Computed values

DFT (r2SCAN) run on monoclinic BaAu2Si (space group Pm) finished: volume = 28 Å3/atom
DFT (r2SCAN) run on tetragonal LaRuRh2B (space group P4/mmm) finished: volume = 15 Å3/atom
DFT (r2SCAN) run on tetragonal SrPtCuSb2 (space group P4/nmm) finished: volume = 23 Å3/atom
DFT (r2SCAN) run on orthorhombic LaGeS3 (space group Pna2_1) finished: volume = 23 Å3/atom
r2SCAN+rVV10 run on monoclinic K3La2AcSe6 (space group C2/m) finished: volume = 33 Å3/atom
r2SCAN+rVV10 run on cubic LaRu4Bi12 (space group Im-3) finished: volume = 27 Å3/atom
r2SCAN+rVV10 run on orthorhombic TcF6 finished: volume = 13 Å3/atom
DFT (r2SCAN) run on monoclinic ScZrTi2N4 (space group P2/m) finished: volume = 11 Å3/atom
DFT (r2SCAN) run on tetragonal La2NiRh3Ga4 (space group P-4m2) finished: volume = 19 Å3/atom
r2SCAN+rVV10 run on monoclinic KLi2Tl3I6 (space group C2/m) finished: volume = 37 Å3/atom
DFT (r2SCAN) run on Sc3Ga5 (space group Cmcm) finished: volume = 18 Å3/atom
r2SCAN+rVV10 run on rhombohedral Rb8HBr3Cl4 (space group R-3m) finished: volume = 36 Å3/atom